TiTaC2 [R-3m, rhombohedral], W_Ta center, 1 of 8 replaced | MACE-MPA-0 (machine-learned potential) | substitution energy 1.32 eV
Ge2TeSe (11-20) [R3m, rhombohedral], thickness t = 10.1 Å | PET-OMat-S (machine-learned potential) | surface energy 0.31 J/m²
NiAs-type PtSb [P63/mmc], (10-10) surface, 11.0 Å film | GGA-PBE | surface energy 0.57 J/m²
MoPBr [R3m, rhombohedral], sheet, 4-layer-thick film | LDA | density of states within about 0.2 eV of the Fermi level 0.367 states/eV per atom
Cd2Zn3S4Se [R3m], (11-20) surface, 7.9 Å film | GGA-PBEsol | ionization potential 5.95 eV
Ta2ZnS4 [P-3m1, trigonal], sheet, 2-layer-thick film | LDA+SOC (remark: doubtful) | density of states within about 0.2 eV of the Fermi level 0.122 states/eV per atom
IrPdGe2 (0 1 0) [Pmc21, orthorhombic], thickness t = 12.4 Å | r²SCAN | surface energy 1.59 J/m²
Cd2ZnTe3 [P3m1], neutral Te vacancy (site 4 of 6), 36-atom cell | GGA-PBE | mean outward shift of the defect site's first shell of neighbours 0.026 Å | largest shift of a host atom 0.995 Å
rocksalt zinc(II) oxide (0 0 1), thickness t = 19.2 Å | PW91 (remark: doubtful: it includes the strain energy of another functional's geometry) | surface energy 0.53 J/m²
Pt2GeSi, (100) film, about 10 Å thick ({110} on the underlying tetragonal axes), with Pb for the outermost Ge | r2SCAN+rVV10 | work function 3.94 eV
YScTa2O8 [P2] | GGA-PBEsol | lattice constant a 4.961 Å | lattice constant b 5.651 Å | lattice constant c 5.178 Å
AgGaAsBr (0 1 0) [Cc, monoclinic], thickness t = 8.3 Å | SevenNet-0 (machine-learned potential) | surface energy 0.10 J/m²